Simulation summary

clinopyroxene MgGeO3 in C2/c, Si substituting for Ge, 1 in 8
functional: r2SCAN+D3(BJ)
remark: doubtful: the cell isn't fully relaxed
substitution energy E_sub: -3.49 eV

Mg6Rh2Pt in P-3m1, no. 164, Zn(Pt), 1 of 4 replaced
functional: r2SCAN+SOC
remark: doubtful: it includes the strain energy of another functional's geometry
substitution energy E_sub: 1.91 eV

Hf2S in P63/mmc, no. 194, La(Hf), 1 of 16 replaced
functional: DFT (PBEsol)
substitution energy E_sub: 1.43 eV

Al2AsSb in C2/m, no. 12, Ge(Sb), 1 of 18 replaced
functional: HSE06 hybrid DFT
substitution energy E_sub: 0.46 eV

Y2RhPd in P4/mmm, no. 123, Pt(Pd), 1 of 8 replaced
functional: r2SCAN meta-GGA
substitution energy E_sub: -0.82 eV

CoIn6 in P4/mmm, no. 123, Zn(In) (site 1 of 3), 1 of 24 replaced
functional: PET-MAD-S 1.6 (machine-learned potential)
substitution energy E_sub: 0.24 eV

Au7InSn2Sb2 in Fmmm, no. 69, Ag(Au) (6-fold site), 1 of 14 replaced
functional: rev-vdW-DF2
remark: doubtful: it includes the strain energy of another functional's geometry
substitution energy E_sub: 0.44 eV

Hf4GaC3 in P63/mmc, no. 194, Si(C) (site 2 of 2), 1 of 18 replaced
functional: MACE-MPA-0 (machine-learned potential)
substitution energy E_sub: 2.90 eV

Cu2ZnSnS4 in I-4, C substituting for S, 1 in 16
functional: vdW-DF2
remark: doubtful: it includes the strain energy of another functional's geometry
substitution energy E_sub: 3.90 eV

Ni6CuIn5 in P-6m2, no. 187, Pd(Ni), 1 of 18 replaced
functional: DFT (PBEsol)
substitution energy E_sub: -0.39 eV

V3Mo2Pd in P4/mmm, no. 123, Nb(V) (next to 4 Mo, 4 Pd and 6 V), 1 of 12 replaced
functional: r2SCAN meta-GGA
substitution energy E_sub: 0.02 eV

L12 TaRh3, Cd(Ta), 1 of 8 replaced
functional: PET-OMat-S (machine-learned potential)
substitution energy E_sub: 2.66 eV